{"formula": "(02-21) stannous chloride surface", "sg": "P-3m1, trigonal", "xc": "r2SCAN+rVV10", "specific surface energy [J m⁻²]": 0.12}
{"formula": "Co2P", "sg": "Pnma", "xc": "DFT-r2SCAN", "ΔEf [eV per atom]": -0.41, "measured": "formation enthalpy = -45 kcal/mol (298 K)"}
{"formula": "Nb4WCN4", "sg": "Amm2, orthorhombic", "xc": "DFT-r2SCAN", "ΔEf [eV per atom]": -1.08}
{"formula": "Ra2Zr6N9", "sg": "P-31m, trigonal", "xc": "DFT-r2SCAN", "magnetic moment per atom [μ_B/atom]": 0.00}
{"formula": "(001) CsLiO surface", "sg": "Pnma, orthorhombic", "xc": "HSE06, as a correction to r2SCAN", "HSE06 ionization potential of the most stable surface [eV]": 2.59, "HSE06 electron affinity [eV]": -1.11}
{"formula": "Na4Mg5Al2SiP8", "sg": "P1, triclinic", "xc": "HSEsol", "theoretical minimum direct band gap [eV]": 2.39, "crystal density [g/cc]": 2.20, "signed distance to the hull of all other phases (positive above) [meV atom⁻¹]": -12}
{"formula": "KBi3O3SIF", "sg": "P21/m, monoclinic", "xc": "r2SCAN+rVV10", "volume [A^3/atom]": 20.4}
{"formula": "(10-1) Os2Si2TeSe surface", "sg": "P21, monoclinic", "xc": "DFT-PBEsol", "specific surface energy [J m⁻²]": 1.51}
{"formula": "TlBi2", "sg": "P6/mmm, hexagonal", "xc": "r2SCAN+rVV10", "compression modulus [GPa]": 48}
{"formula": "Mg27Te16Se7S4", "sg": "R3m", "xc": "r2SCAN+rVV10", "compression modulus [GPa]": 44}
{"formula": "Pt2Hf5N4", "sg": "R-3m, rhombohedral", "xc": "DFT-r2SCAN", "compression modulus [GPa]": 229}
{"formula": "ordered MoGe0.75Si1.25", "sg": "P4/nmm, tetragonal", "case": "compare: mixture", "xc": "PBEsol against the same mixture relaxed again", "ΔE vs. competing-phase mixture (PBEsol) [meV atom⁻¹]": 2}
{"formula": "RbNbTeO6", "sg": "Imma", "xc": "DFT-r2SCAN", "volume [A^3/atom]": 15.2}
{"formula": "sodium strontium orthoborate", "sg": "P21/c, monoclinic", "xc": "DFT-r2SCAN", "magnetic moment per atom [μ_B/atom]": 0.00}
{"formula": "Bi4Nb10TcTeO36", "sg": "P1", "xc": "DFT-r2SCAN", "modulus of elasticity in tension [GPa]": 162}
{"formula": "TiVMoN3", "sg": "P-62c, hexagonal", "xc": "DFT-r2SCAN", "volume [A^3/atom]": 9.3}
{"formula": "ZnGa14GeN16", "sg": "P-4m2, tetragonal", "xc": "r2SCANh", "theoretical Eg [eV]": 2.61}
{"formula": "(101) Pt4Zn surface", "sg": "I4/m, tetragonal", "xc": "DFT-r2SCAN", "work function φ [eV]": 5.09}
{"formula": "Ta5B2C4", "sg": "Immm, orthorhombic", "xc": "DFT-r2SCAN", "compression modulus [GPa]": 308}
{"formula": "Ca8As2S5", "sg": "P21/c, monoclinic", "case": "neutral missing S atom, under sulfur-rich conditions", "xc": "DFT-r2SCAN", "E_form [eV]": 5.23}
{"formula": "WB6O12", "sg": "R-3, rhombohedral", "xc": "DFT-r2SCAN", "volume [A^3/atom]": 14.1}
{"formula": "NaHfW3Si8N16", "sg": "P-6m2, hexagonal", "xc": "DFT-r2SCAN", "ΔEf [eV per atom]": -1.12}
{"formula": "(100) CuPS2 surface", "sg": "C2/c, monoclinic", "xc": "r2SCAN+rVV10", "IP [eV]": 5.53}
{"formula": "Rb4La4Ta6ReSbO28", "sg": "P1, triclinic", "xc": "r2SCANh", "volume [A^3/atom]": 15.2}
{"formula": "PtGe3O8", "sg": "P-421m, tetragonal", "xc": "an optimally tuned hybrid (PBE-based)", "spread of the WF selected for tuning [Å²]": 0.77}
{"formula": "BaPtSe2", "sg": "Cmcm, orthorhombic", "xc": "r2SCAN+rVV10", "volume [A^3/atom]": 28.1}
{"formula": "(0001) Nb2CSe2 surface", "sg": "P3m1, trigonal", "xc": "r2SCAN+rVV10", "specific surface energy [J m⁻²]": 0.21}
{"formula": "Mo2GeB2", "sg": "Pmmn, orthorhombic", "xc": "DFT-r2SCAN", "elastic shear modulus [GPa]": 130, "modulus of elasticity in tension [GPa]": 323}
{"formula": "Pr3CBr5", "sg": "C2/m, monoclinic", "xc": "r2SCANh", "crystal density [g/cc]": 4.96, "signed distance to the hull of all other phases (positive above) [meV atom⁻¹]": 17}
{"formula": "Sr2MnSn2O8", "sg": "C2/m, monoclinic", "xc": "r2SCAN+U", "volume [A^3/atom]": 14.0}
{"formula": "Mg6Zn7InTe7Se7", "sg": "P1, triclinic", "xc": "HSEsol", "crystal density [g/cc]": 4.69, "signed distance to the hull of all other phases (positive above) [meV atom⁻¹]": 66}
{"formula": "Gd3SiO5N", "sg": "Cmc21, orthorhombic", "xc": "r2SCAN+U ΔSCF, scaled to measurement", "estimated E_abs (Ce³⁺, lowest 4f→5d) [eV]": 2.56}